DFT results

Compound	Symmetry	Functional	Result
monoclinic Ca-Rh-Sn compound Ca2RhSn2	C2/m, monoclinic	r2SCAN meta-GGA	interband ε2 (3 eV) 7.9; interband ε2 (5 eV) 5.7
BaPdIn3	I4mm	r2SCAN meta-GGA	interband ε2 (0.5 eV) 32; interband ε2 (0.75 eV) 32; interband ε2 (1 eV) 40; interband ε2 (1.25 eV) 32; interband ε2 (1.5 eV) 28; interband ε2 (2 eV) 11
orthorhombic Ag-Au-Zn compound Ag4AuZn3	Pmm2, orthorhombic	r2SCAN meta-GGA	interband ε2 (0.5 eV) 94; interband ε2 (0.75 eV) 43; interband ε2 (1 eV) 22; interband ε2 (1.25 eV) 18; interband ε2 (1.5 eV) 14; interband ε2 (2 eV) 7.9
cubic Y-Co-In compound YCo4In	F-43m, cubic	r2SCAN meta-GGA	interband ε2 (0.5 eV) 97; interband ε2 (0.75 eV) 57; interband ε2 (1 eV) 32; interband ε2 (1.25 eV) 21; interband ε2 (1.5 eV) 22; interband ε2 (2 eV) 23